First-principles data

r2SCAN meta-GGA run on tetragonal La2Pd4Ga3Sn (space group #115) finished: per-atom electron population of the occupied Ga(4s) states = 1.2, mean energy of the filled gallium 4s states measured from the Fermi level = -6.56 eV, per-atom electron population of the occupied Ga(4p) states = 2.1, mean energy of the filled gallium 4p states measured from the Fermi level = -2.68 eV, per-atom electron population of the occupied Sn(5s) states = 1.3, mean energy of the filled tin 5s states measured from the Fermi level = -7.75 eV
r2SCAN meta-GGA run on orthorhombic LaFe5P3 (space group #63) finished: per-atom electron population of the occupied La(5d) states = 2.4, mean energy of the filled lanthanum 5d states measured from the Fermi level = -3.15 eV, per-atom electron population of the occupied La(4f) states = 0.2, mean energy of the filled lanthanum 4f states measured from the Fermi level = -1.83 eV, per-atom electron population of the occupied Fe(3d) states = 6.8, mean energy of the filled iron 3d states measured from the Fermi level = -2.88 eV
r2SCAN meta-GGA run on orthorhombic Ti6Zn5In (space group #71) finished: per-atom electron population of the occupied Ti(3d) states = 3.1, mean energy of the filled titanium 3d states measured from the Fermi level = -1.49 eV, per-atom electron population of the occupied Zn(3d) states = 9.9, mean energy of the filled zinc 3d states measured from the Fermi level = -7.25 eV, per-atom electron population of the occupied In(5s) states = 1.3, mean energy of the filled indium 5s states measured from the Fermi level = -6.39 eV
r2SCAN meta-GGA run on ZrTiMnIr (space group F-43m) finished: per-atom electron population of the occupied Ir(5d) states = 7.9, mean energy of the filled iridium 5d states measured from the Fermi level = -4.01 eV
r2SCAN meta-GGA run on tetragonal SmOs2Si2 (space group #139) finished: per-atom electron population of the occupied Sm(5d) states = 2.1, mean energy of the filled samarium 5d states measured from the Fermi level = -2.86 eV, per-atom electron population of the occupied Os(5d) states = 7.2, mean energy of the filled osmium 5d states measured from the Fermi level = -2.65 eV, per-atom electron population of the occupied Si(3p) states = 2.8, mean energy of the filled silicon 3p states measured from the Fermi level = -3.89 eV
r2SCAN+rVV10 run on orthorhombic C5H5NO2 (space group #19) finished: per-atom electron population of the occupied N(2p) states = 3.7, band center ε_2p − E_VBM of occupied N states = -6.27 eV
r2SCAN+rVV10 run on rhombohedral Y3In3TiSe8 (space group #166) finished: per-atom electron population of the occupied Y(4d) states = 1.8, per-atom electron population of the occupied In(5s) states = 1.8, mean energy of the filled indium 5s states measured from the Fermi level = -3.71 eV, per-atom electron population of the occupied In(5p) states = 1.0, per-atom electron population of the occupied Ti(3d) states = 2.6, mean energy of the filled titanium 3d states measured from the Fermi level = -3.17 eV
r2SCAN meta-GGA run on orthorhombic Ba2SrCa7 (space group #65) finished: per-atom electron population of the occupied Ba(5p) states = 6.0, mean energy of the filled barium 5p states measured from the Fermi level = -14.63 eV
r2SCAN meta-GGA run on monoclinic BiSbO3 (space group #15) finished: per-atom electron population of the occupied Bi(6s) states = 1.8, band center ε_6s − E_VBM of occupied Bi states = -8.57 eV, per-atom electron population of the occupied Bi(6p) states = 1.3, band center ε_6p − E_VBM of occupied Bi states = -4.02 eV, per-atom electron population of the occupied Sb(5s) states = 1.5, band center ε_5s − E_VBM of occupied Sb states = -6.31 eV
r2SCAN+rVV10 run on rhombohedral NaTl2InI6 (space group #146) finished: per-atom electron population of the occupied I(5p) states = 5.3, band center ε_5p − E_VBM of occupied I states = -1.32 eV
r2SCAN meta-GGA run on monoclinic MnFe3Te4 (space group #8) finished: per-atom electron population of the occupied Te(5p) states = 4.7, band center ε_5p − E_VBM of occupied Te states = -3.08 eV
r2SCAN meta-GGA run on orthorhombic La12GeSi5 (space group #71) finished: per-atom electron population of the occupied La(5d) states = 2.2, mean energy of the filled lanthanum 5d states measured from the Fermi level = -1.46 eV, per-atom electron population of the occupied La(4f) states = 0.1, mean energy of the filled lanthanum 4f states measured from the Fermi level = -1.20 eV, per-atom electron population of the occupied Ge(4s) states = 1.5, mean energy of the filled germanium 4s states measured from the Fermi level = -7.81 eV